First-principles data

We ran GGA-PBEsol on in-plane diffusion of C in the Σ = 7 (321)[-111] symmetric tilt grain boundary of Au (fcc) (remark: the same calculation in r2SCAN missed its lab check) and found that its energy of the substitutional C above the most stable state of C there is 0.42 eV and its energy of the interstitial C above the most stable state of C there is 0.00 eV. When C diffusion along the (10-13)[1-210] symmetric tilt grain boundary in hcp Ru is calculated with RPBE (remark: the same calculation in r2SCAN missed its lab check), the energy of the substitutional C above the most stable state of C there is 2.57 eV and the energy of the interstitial C above the most stable state of C there is 0.00 eV.